Calculated properties

amorphous WO3 with 4.1 OH per nm² (a model of tungsten's native oxide), reaction O-[C4H13NSi]* + MoO2Cl2 → O-MoOCl2(O[C4H13NSi])* at a full inhibitor layer of bis(dimethylamino)dimethylsilane (bound by SiMe2(NMe2)2 + 2 H* → SiC4H13N* + C2H7N; 2.0 per nm²), less one molecule per cell,, 1.46 nm² cell, gas at 10 Pa | transition-state theory on HSE06-D3(BJ)//r2SCAN+rVV10 (remark: not checked against measurements; one patch of a glass that a learned potential made; the product can fall back, so it assumes a further step that takes 1 s; with estimated vibrations) | log10(r_net / s⁻¹) per site at 250 °C, competing reactions neglected: -12.3 | log10(r_net / s⁻¹) per site at 400 °C, competing reactions neglected: -12.5 | log10(r_net / s⁻¹) per site at 550 °C, competing reactions neglected: -12.7
amorphous HfO2 surface bearing 6.7 OH groups per nm², reaction O-[C4H12NSi]* + HfCp(OMe)3 → O-Hf(C5H5)(OMe)2* + [C4H12NSi]OMe (HfCp(OMe)3 = (cyclopentadienyl)trimethoxohafnium) at a full inhibitor layer of bis(dimethylamino)dimethylsilane (bound by SiMe2(NMe2)2 + H* → SiC4H12N* + C2H7N; 1.7 per nm²), 1.19 nm² cell, gas at 10 Pa | transition-state theory on HSE06-D3(BJ)//r2SCAN+rVV10 (remark: not checked against measurements; no saddle was found; one patch of a glass that a learned potential made; the products lie above the transition state; with estimated vibrations) | log10(r_net / s⁻¹) per site at 150 °C, competing reactions neglected: -7.1 | log10(r_net / s⁻¹) per site at 250 °C, competing reactions neglected: -7.2 | log10(r_net / s⁻¹) per site at 350 °C, competing reactions neglected: -7.2
amorphous Si3N4 surface with 4.3 NH2 nm⁻² and 4.3 NH nm⁻², reaction Ru(dmbd)(CO)3 → RuC9H10O3(NH2)* (in which the surface's Si-N bond parts, with what it took from the surface in brackets; Ru(dmbd)(CO)3 = tricarbonyl(2,3-dimethylbutadiene)ruthenium) at a full inhibitor layer of acetylacetone (enol) (bound by Hacac + NH2* → C5H7O2* + NH3; 3.4 per nm²), 1.16 nm² cell, gas at 10 Pa | transition-state theory on rev-vdW-DF2//r2SCAN+rVV10 (remark: not checked against measurements; from a constrained structure, not a true saddle; its edge-sharing tetrahedra may be unusually reactive; one patch of a glass that a learned potential made; other bonds change too; the final products' energy is unknown; the slab has a lower form; with estimated vibrations) | log10(r_net / s⁻¹) per site at 150 °C, competing reactions neglected: -47.5 | log10(r_net / s⁻¹) per site at 250 °C, competing reactions neglected: -39.0 | log10(r_net / s⁻¹) per site at 350 °C, competing reactions neglected: -33.3
amorphous Ta2O5 with 4.7 OH per nm², reaction [C2H3O2]* + HfCl4 → Cl* + [C2H3O2]HfCl3* at a full inhibitor layer of acetic acid (bound by AcOH + OH* → C2H3O2* + H2O; 3.9 per nm²), less one molecule per cell,, 1.27 nm² cell, gas at 10 Pa | transition-state theory on ωB97M-V//r2SCAN+rVV10 (remark: not checked against measurements; from a constrained structure, not a true saddle; in the adsorbed product the ligand only bridges to the surface; one patch of a glass that a learned potential made; the product can fall back, so it assumes a further step that takes 1 s; the slab has a lower form; with estimated vibrations) | log10(r_net / s⁻¹) per site at 150 °C, competing reactions neglected: -0.8 | log10(r_net / s⁻¹) per site at 250 °C, competing reactions neglected: -0.6 | log10(r_net / s⁻¹) per site at 350 °C, competing reactions neglected: -0.5
clean (0001) facet of Ru, reaction [C6H5N]H* + Ta(NtBu)(NMe2)3 → [C6H5N]Ta(NtBu)(NMe2)2* + HNMe2 (Ta(NtBu)(NMe2)3 = (tert-butylimido)tris(dimethylamido)tantalum) at a full inhibitor layer of aniline (bound by aniline → C6H6N* + ½ H2; 1.9 per nm²), 1.57 nm² cell, gas at 10 Pa | transition-state theory on rev-vdW-DF2//r2SCAN+rVV10 (remark: not checked against measurements; with estimated vibrations) | log10(r_net / s⁻¹) per site at 150 °C, competing reactions neglected: -4.0 | log10(r_net / s⁻¹) per site at 250 °C, competing reactions neglected: -4.6 | log10(r_net / s⁻¹) per site at 350 °C, competing reactions neglected: -4.9
clean (0001) facet of Co, reaction [C4H9S]* + Ru(EtCp)2 → EtCp* + [C4H9S]Ru(EtCp) (Ru(EtCp)2 = bis(ethylcyclopentadienyl)ruthenium) at a full inhibitor layer of butanethiol (bound by BuSH → C4H9S* + ½ H2; 6.1 per nm²), 1.47 nm² cell, gas at 10 Pa | transition-state theory on optB88-vdW//r2SCAN+rVV10 (remark: not checked against measurements; a structure isn't fully relaxed; a surface atom is drawn up, over an unknown barrier; an inhibitor lifts off the surface, over an unknown barrier; from a constrained structure, not a true saddle; the final products' energy is unknown; with estimated vibrations) | log10(r_net / s⁻¹) per site at 150 °C, competing reactions neglected: -74.7 | log10(r_net / s⁻¹) per site at 250 °C, competing reactions neglected: -60.7 | log10(r_net / s⁻¹) per site at 350 °C, competing reactions neglected: -51.1
methyl-terminated amorphous SiO2 with residual OH (2.8 Si-CH3 and 1.4 OH per nm²), a model of SiOCH, reaction O-H* + HfCp(NMe2)3 → O-Hf(NMe2)3* + CpH (HfCp(NMe2)3 = (cyclopentadienyl)tris(dimethylamido)hafnium), 1.45 nm² cell, gas at 10 Pa | transition-state theory on ωB97M-V//r2SCAN+rVV10 (remark: r2SCAN+rVV10 missed its lab check on sticking probabilities; one patch of a glass that a learned potential made; the slab may have a lower form; with estimated vibrations) | log10(r_net / s⁻¹) per site at 150 °C, competing reactions neglected: -6.2 | log10(r_net / s⁻¹) per site at 250 °C, competing reactions neglected: -5.7 | log10(r_net / s⁻¹) per site at 350 °C, competing reactions neglected: -5.3 | log10(r_net / s⁻¹) per site at 450 °C, competing reactions neglected: -5.0
clean (110) facet of Mo, reaction MoO2Cl2 → MoO2Cl* + Cl* at a full inhibitor layer of 1-hexyne (bound by BuCCH → C6H9* + ½ H2; 5.9 per nm²), less one molecule per cell,, 1.54 nm² cell, gas at 10 Pa | transition-state theory on r2SCAN+rVV10 (remark: not checked against measurements; from a constrained structure, not a true saddle; the rate leaves out the wait in a deeper state, so may be far too fast; the top may be a constrained point on the way into the layer; with estimated vibrations) | log10(r_net / s⁻¹) per site at 250 °C, competing reactions neglected: -1.0 | log10(r_net / s⁻¹) per site at 400 °C, competing reactions neglected: -0.9 | log10(r_net / s⁻¹) per site at 550 °C, competing reactions neglected: -0.8
clean (100)-oriented TiN surface, reaction RuO4 → RuO3* + O* at a full inhibitor layer of ethanol (bound by EtOH → C2H5O* + ½ H2; 6.7 per nm²), 1.78 nm² cell, gas at 10 Pa | transition-state theory on r2SCAN+rVV10 (remark: not checked against measurements; a higher saddle may lie on the way; a surface atom is drawn up, over an unknown barrier; from a constrained structure, not a true saddle; its electronic state is in doubt; the adsorbed precursor is ionized, so this holds only at about one per cell; with estimated vibrations) | log10(r_net / s⁻¹) per site at 150 °C, competing reactions neglected: 4.3 | log10(r_net / s⁻¹) per site at 250 °C, competing reactions neglected: 4.3 | log10(r_net / s⁻¹) per site at 350 °C, competing reactions neglected: 4.2
hydroxylated m-ZrO2(-111) with 4.5 bridging OH/nm², reaction O-H* + Mo(PhEt)2 → O-Mo(PhEt)(PhEt·H)* (Mo(PhEt)2 = bis(ethylbenzene)molybdenum), 1.33 nm² cell, gas at 10 Pa | transition-state theory on HSE06-D3(BJ)//r2SCAN+rVV10 (remark: r2SCAN+rVV10 missed its lab check on sticking probabilities; a lower path may exist; the product can fall back, so it assumes a further step that takes 1 s; with estimated vibrations) | log10(r_net / s⁻¹) per site at 150 °C, competing reactions neglected: -8.3 | log10(r_net / s⁻¹) per site at 250 °C, competing reactions neglected: -8.5 | log10(r_net / s⁻¹) per site at 350 °C, competing reactions neglected: -9.5 | log10(r_net / s⁻¹) per site at 450 °C, competing reactions neglected: -10.2
amorphous TiO2 with 4.1 OH per nm², reaction O-H* + HfCl4 → O-HfCl3* + HCl at a full inhibitor layer of acetylacetone (enol) (bound by Hacac + OH* → C5H7O2* + H2O; 2.0 per nm²), 1.46 nm² cell, gas at 10 Pa | transition-state theory on rev-vdW-DF2//r2SCAN+rVV10 (remark: not checked against measurements; one patch of a glass that a learned potential made; with estimated vibrations) | log10(r_net / s⁻¹) per site at 150 °C, competing reactions neglected: 4.0 | log10(r_net / s⁻¹) per site at 250 °C, competing reactions neglected: 4.1 | log10(r_net / s⁻¹) per site at 350 °C, competing reactions neglected: 4.1
OH-terminated a-Al2O3 (7.2 groups/nm²) following O–H* + Ru(C5H4C2H5)2(g) → O–Ru(C5H4C2H5)* + C5H5C2H5(g), reaction Ru(EtCp)* + H2 → RuH(EtCp)* + H* (with that H on an atom that held the fragment), 1.11 nm² cell, gas at 10 Pa | transition-state theory on ωB97M-V//r2SCAN+rVV10 (remark: not checked against measurements; one patch of a glass that a learned potential made; the adsorbed molecule has a nearly broken bond; the product can fall back, so it assumes a further step that takes 1 s; the slab has a lower form) | log10(r_net / s⁻¹) per site at 150 °C, competing reactions neglected: -13.2 | log10(r_net / s⁻¹) per site at 250 °C, competing reactions neglected: -12.7 | log10(r_net / s⁻¹) per site at 350 °C, competing reactions neglected: -12.4 | log10(r_net / s⁻¹) per site at 450 °C, competing reactions neglected: -12.1
clean (110) facet of W, reaction HfCp(NMe2)3 → C11H22HfN3* + H* (by C-H scission; HfCp(NMe2)3 = (cyclopentadienyl)tris(dimethylamido)hafnium) at a full inhibitor layer of methanesulfonic acid (bound by MeSO3H → CH3SO3* + ½ H2; 6.1 per nm²), 1.48 nm² cell, gas at 10 Pa | transition-state theory on optB88-vdW//r2SCAN+rVV10 (remark: not checked against measurements; a product has no bond to the surface, and might desorb; an inhibitor lifts off the surface, over an unknown barrier; an unconfirmed saddle; assumes that the H is carried off; includes a rearrangement of the surface; the inhibitors move aside, over an unknown barrier; with estimated vibrations) | log10(r_net / s⁻¹) per site at 150 °C, competing reactions neglected: -9.5 | log10(r_net / s⁻¹) per site at 250 °C, competing reactions neglected: -9.0 | log10(r_net / s⁻¹) per site at 350 °C, competing reactions neglected: -8.7
clean (111) facet of Cu, reaction Ru(EtCp)2 → Ru(EtCp)* + EtCp* (Ru(EtCp)2 = bis(ethylcyclopentadienyl)ruthenium) at a full inhibitor layer of methanesulfonic acid (bound by MeSO3H → CH3SO3* + ½ H2; 5.4 per nm²), less one molecule per cell,, 1.48 nm² cell, gas at 10 Pa | transition-state theory on rev-vdW-DF2//r2SCAN+rVV10 (remark: not checked against measurements; a surface atom is drawn up, over an unknown barrier; from a constrained structure, not a true saddle; the final products' energy is unknown; the inhibitors move aside, over an unknown barrier; the reference layer relaxed to a lower form; with estimated vibrations) | log10(r_net / s⁻¹) per site at 150 °C, competing reactions neglected: -24.7 | log10(r_net / s⁻¹) per site at 250 °C, competing reactions neglected: -20.1 | log10(r_net / s⁻¹) per site at 350 °C, competing reactions neglected: -17.0
(2×1)-reconstructed Si(100) with each dimer capped by one OH and one H (OH groups all on the same side of the row), reaction O-H* + MoO2Cl2 → O-MoOCl2(OH)*, 1.18 nm² cell, gas at 10 Pa | transition-state theory on rev-vdW-DF2//r2SCAN+rVV10 (remark: this method missed its lab check on sticking probabilities; a higher saddle may lie on the way; an unconfirmed saddle; from a constrained structure, not a true saddle; the product can fall back, so it assumes a further step that takes 1 s; with estimated vibrations) | log10(r_net / s⁻¹) per site at 150 °C, competing reactions neglected: -4.3 | log10(r_net / s⁻¹) per site at 250 °C, competing reactions neglected: -6.1 | log10(r_net / s⁻¹) per site at 350 °C, competing reactions neglected: -7.4 | log10(r_net / s⁻¹) per site at 450 °C, competing reactions neglected: -8.3
Cu2O(100) with a bridging OH density of 5.6 nm⁻², as a model of the native oxide on Cu, reaction C3H9OSi* + H2 → C3H10OSi + H* at a full inhibitor layer of (dimethylamino)trimethylsilane (bound by SiMe3(NMe2) + H* → SiC3H9* + C2H7N; 2.8 per nm²), 1.43 nm² cell, gas at 10 Pa | transition-state theory on HSE06-D3(BJ)//r2SCAN+rVV10 (remark: r2SCAN+rVV10 missed its lab check on layers' densities and losses; a higher saddle may lie on the way) | log10(r_net / s⁻¹) per site at 150 °C, competing reactions neglected: -8.2 | log10(r_net / s⁻¹) per site at 250 °C, competing reactions neglected: -6.0 | log10(r_net / s⁻¹) per site at 350 °C, competing reactions neglected: -4.5 | log10(r_net / s⁻¹) per site at 450 °C, competing reactions neglected: -3.5